{"formula": "B–N bond cleavage in B(NH2)2–NHB(NH2)2 (cluster model of BN) by aqueous HF with H3O⁺", "case": "3 additional explicit water molecules, 1 M preassociated etchant, associative pathway", "xc": "LC-ωPBE-D3(BJ)/SMD//B3LYP-D4", "remark": "this method missed its lab check", "free energy ΔG of the fourth reaction intermediate referenced to infinitely separated reactants (adduct, 25 °C) [kJ/mol]": -83.7, "free energy of TS5 (B-N bond breaking) at 25 °C with respect to the separated reactants [kJ/mol]": -22.9, "relative free energy of the product complex (PC) at 25 °C, with the sum of the isolated reactants set to zero [kJ/mol]": -138.4}